compound; system; theory; remark; ¹⁷O QCC (C_Q) [MHz]; asymmetry parameter η of the electric field gradient tensor
amorphous InGaZnO4 (cooled at 3 K/ps); "O atom (bonded to 1 In and 2 Zn; 3.59 Å from the defect) at an O vacancy holding one H (charge +1; as H on metal; the missing O was bonded to 1 In, 1 Ga and 2 Zn; nearest metals Zn at 1.8 Å, In at 2.2 Å, Zn at 2.3 Å, Zn at 3.0 Å and Ga at 3.1 Å)"; r2SCAN meta-GGA; "such values missed their lab check; a learned potential made the glass"; 3.30; 0.18